{"formula": "Ag3 Si1 Te4", "sg": "No. 121", "case": "silicon-site arsenic, 1 out of 5", "xc": "hybrid DFT (HSE06)", "DOS within ~0.4 eV of EF [states/eV per atom]": 0.451}
{"formula": "Mg3Ag2Ga9", "sg": "C2/m", "case": "(100) surface, 12.0 Å film", "xc": "r2SCAN+SOC", "remark": "doubtful: it includes the strain energy of another functional's geometry", "surface energy per unit area [J/m²]": 0.7}
{"formula": "Hg2Zn3S3Se2", "sg": "R3m", "case": "neutral Se-on-S antisite (site 1 of 3), 40-atom cell, from the pure elements", "xc": "SevenNet-0 (machine-learned potential)", "defect formation enthalpy ΔHf [eV]": 0.0}
{"formula": "In5N2As3", "sg": "Cm", "case": "S substituting for N, 1 in 6", "xc": "r2SCAN+SOC", "DOS within ~0.4 eV of EF [states/eV per atom]": 0.118}